{"compound": "Rb3TlLa2In2O8", "space_group": "C2/m", "method": "DFT-PBEsol", "CBM effective mass [m_e]": 0.32}
{"compound": "IrNi4", "space_group": "I4/m", "system": "(110) surface, 11.9 Å film", "method": "DFT-r2SCAN", "remark": "doubtful", "E_vac − E_F [eV]": 4.39}
{"compound": "CrRuTa2", "space_group": "No. 225", "method": "DFT-HSE06", "density of states N(E) averaged over approximately E_F ± 0.4 eV [states/eV per atom]": 0.180}
{"compound": "Co3Cu3Ni", "space_group": "No. 44", "method": "DFT-r2SCAN", "formation energy from the elements [eV atom⁻¹]": 0.05}
{"compound": "Zr6AuBi2", "space_group": "P31m", "method": "DFT-r2SCAN", "density of states N(E) averaged over approximately E_F ± 0.4 eV [states/eV per atom]": 0.662}
{"compound": "B2Mo2V", "space_group": "No. 127", "system": "(1 0 1)-oriented surface, d_slab = 5.5 Å", "method": "r2SCAN+SOC", "E_vac − E_F [eV]": 3.97}
{"compound": "Rh3Pt", "space_group": "Pm-3m", "system": "Ag substituting for Rh, 1 in 24", "method": "PBEsol+DMFT", "maximum long-time d-shell magnetic moment in the paramagnetic phase [Bohr magnetons]": 0.229, "maximum short-time (τ = 0) d-shell moment [Bohr magnetons]": 1.320}
{"compound": "CoFeSnTi", "space_group": "No. 216", "method": "AM05", "density of states N(E) averaged over approximately E_F ± 0.4 eV [states/eV per atom]": 0.678, "spin polarization P close to the Fermi level [%]": 40.42, "maximum atom-resolved spin moment [Bohr magnetons]": 0.702}
{"compound": "Ge3SiSn3", "space_group": "No. 1", "system": "neutral Ge vacancy (VGe) (site 1 of 6), calculated in a cell of 42 atoms", "method": "HSE12s", "density of states N(E) averaged over approximately E_F ± 0.4 eV [states/eV per atom]": 0.146}
{"compound": "SrCu2SiS4", "space_group": "I-42m", "system": "(100) surface, 12.3 Å film", "method": "DFT-PBEsol", "E_vac − E_VBM [eV]": 4.82}
{"compound": "FeNi4", "space_group": "No. 166", "system": "Au on the Ni site (AuNi) (next to 3 Fe and 9 Ni), 1/28 substitution", "method": "DFT-PBEsol", "substitutional energy [eV]": 0.65}
{"compound": "NiO4W", "space_group": "No. 12", "system": "Ga on the Ni site (GaNi) (site 2 of 2), 1/4 substitution", "measured": "undoped NiO4W (wolframite, P2/c): band gap 2.97 eV", "method": "CAM-B3LYP", "theoretical largest E_g near the Fermi energy [eV]": 4.559, "theoretical energy gap between occupied and unoccupied states [eV]": 0.000, "net spin magnetic moment per cell [Bohr magnetons]": 5, "maximum atom-resolved spin moment [Bohr magnetons]": 1.736}
{"compound": "Co5MnNiPd", "space_group": "No. 38", "method": "DFT-r2SCAN", "mean bond length at the Co site for 12-fold coordination [Å]": 2.551}
{"compound": "CuInSn", "space_group": "No. 129", "method": "DFT (LDA)", "density of states N(E) averaged over approximately E_F ± 0.2 eV [states/eV per atom]": 0.391}
{"compound": "C2Mg", "space_group": "No. 136", "system": "Ru on the Mg site (RuMg), 1/16 substitution", "method": "DFT-PBEsol", "theoretical largest E_g near the Fermi energy [eV]": 1.622, "theoretical energy gap between occupied and unoccupied states [eV]": 1.622}
{"compound": "ClHSZr", "space_group": "No. 160", "system": "two-dimensional structure, thickness of 2 layers", "method": "r2SCAN+D3(BJ)", "cleaving energy [J/m2]": 0.43}
{"compound": "Pb3Se2Te", "space_group": "P2/m", "system": "(110) surface, 11.4 Å film", "method": "DFT-HSE06", "theoretical E_g (direct) [eV]": 0.969}
{"compound": "B4CO4", "space_group": "No. 82", "system": "(1 1 0)-oriented surface, d_slab = 16.1 Å", "method": "DFT-HSE06", "theoretical band gap [eV]": 5.72}
{"compound": "MgNi4Pt4", "space_group": "No. 139", "method": "DFT-PBEsol", "bulk modulus [GPa]": 206}
{"compound": "GaNbO4", "space_group": "No. 109", "system": "(1 1 0)-oriented surface, d_slab = 4.6 Å", "method": "DFT-PBEsol", "theoretical band gap [eV]": 3.37}
{"compound": "Al4As4GaN", "space_group": "No. 8", "system": "Se on the As site (SeAs) (site 1 of 4), 1/20 substitution", "method": "DFT-PBEsol", "substitutional energy [eV]": -0.25}
{"compound": "Hf2PSe2", "space_group": "R-3m", "system": "sheet, 1 layer", "method": "optB86b-vdW", "remark": "doubtful: it includes the strain energy of another functional's geometry", "formation energy from the elements [eV atom⁻¹]": -1.29}
{"compound": "CsO8S2V", "space_group": "No. 147", "system": "neutral Li interstitial (Li_i), 36-atom supercell, elemental reference states", "method": "DFT-r2SCAN", "defect formation energy [eV]": -1.99}
{"compound": "Mo2N4Na8O3S", "space_group": "No. 1", "method": "DFT-HSE06", "theoretical band gap [eV]": 3.43}